DFT-HSE06 gives F on O's site next to La on Hf's site in monoclinic HfO2 in P21/c (charge +1, spin 1/2, on the O site with 3 Hf at a mean 2.08 Å, about C1 symmetry, nucleus: O with 2 Hf at 2.04 to 2.11 Å, 1 O at 2.09 Å and 1 La at 2.35 Å, with the most spin) a principal ¹⁷O hyperfine value (smallest in size) of 22.2 MHz, a principal ¹⁷O hyperfine value (middle in size) of 23.6 MHz, a principal ¹⁷O hyperfine value (largest in size) of -218 MHz and a core-polarization part of the isotropic ¹⁷O hyperfine coupling of 69.1 MHz.
DFT-HSE06 gives the La_Zr–V_O complex in monoclinic ZrO2 in P2_1/c (charge 0, spin 1/2, on the O site with 3 Zr at a mean 2.09 Å, about C1 symmetry, nucleus: O with 4 Zr at 2.09 to 2.28 Å, 2.09 Å from the atom with the most spin) a principal ¹⁷O hyperfine value (smallest in size) of -5.10 MHz, a principal ¹⁷O hyperfine value (middle in size) of -5.22 MHz, a principal ¹⁷O hyperfine value (largest in size) of -9.61 MHz and a core-polarization part of the isotropic ¹⁷O hyperfine coupling of 0.89 MHz.
DFT-HSE06 predicts that the Zn_Al–Zn_Al complex in alpha-Al2O3 in R-3c (charge +1, spin 3/2, about C1 symmetry, nucleus: O with 3 Al at 1.89 to 1.98 Å and 1 Zn at 2.09 Å, 2.57 Å from the atom with the most spin) (remark: the ground state is unsure) has a principal ¹⁷O hyperfine value (smallest in size) of 5.61 MHz, a principal ¹⁷O hyperfine value (middle in size) of 6.33 MHz, a principal ¹⁷O hyperfine value (largest in size) of -44.1 MHz and a core-polarization part of the isotropic ¹⁷O hyperfine coupling of 14.2 MHz.